We ran HISS on intermetallic Hf4Zn2In5 (space group P2/m, no. 10) and found that its calculated VBM–CBM gap is 0.00 eV. When PtSiGe (space group P42/mmc, no. 131) is calculated with LDA, the average DOS within approximately ±0.4 eV of the Fermi level is 0.357 states/eV per atom.